{"compound": "Mn2CrTaO6", "space_group": "R3, rhombohedral", "method": "r2SCAN+U", "root-mean-square displacement of oxygen along the c axis at 298 K [angstrom]": 0.081, "r.m.s. amplitude of thermal vibration of O transverse to the c-axis at T = 298 K [angstrom]": 0.073}
{"compound": "Cd2GeSiP4", "space_group": "I-4, tetragonal", "method": "r2SCAN", "root-mean-square displacement of cadmium along the c axis at 298 K [angstrom]": 0.115, "r.m.s. amplitude of thermal vibration of Cd transverse to the c-axis at T = 298 K [angstrom]": 0.107, "root-mean-square displacement of germanium along the c axis at 298 K [angstrom]": 0.083, "r.m.s. amplitude of thermal vibration of Ge transverse to the c-axis at T = 298 K [angstrom]": 0.084, "root-mean-square displacement of silicon along the c axis at 298 K [angstrom]": 0.082, "r.m.s. amplitude of thermal vibration of Si transverse to the c-axis at T = 298 K [angstrom]": 0.083}
{"compound": "K2Fe(SO4)F3", "space_group": "Pbcn", "method": "r2SCAN+U", "F rms displacement from equilibrium along a, ⟨u_a²⟩^(1/2), at 298 K [angstrom]": 0.130, "r.m.s. amplitude of vibration of fluorine parallel to the b axis at 298 K [angstrom]": 0.141, "root-mean-square displacement of fluorine along the c axis at 298 K [angstrom]": 0.131}
{"compound": "SrCuSbSe3", "space_group": "P2_1/m, monoclinic", "method": "r2SCAN+rVV10", "Sb rms displacement from equilibrium along a, ⟨u_a²⟩^(1/2), at 298 K [angstrom]": 0.128, "r.m.s. amplitude of vibration of antimony parallel to the b axis at 298 K [angstrom]": 0.114, "root-mean-square displacement of antimony along the c axis at 298 K [angstrom]": 0.140, "Se rms displacement from equilibrium along a, ⟨u_a²⟩^(1/2), at 298 K [angstrom]": 0.112, "r.m.s. amplitude of vibration of selenium parallel to the b axis at 298 K [angstrom]": 0.099, "root-mean-square displacement of selenium along the c axis at 298 K [angstrom]": 0.124}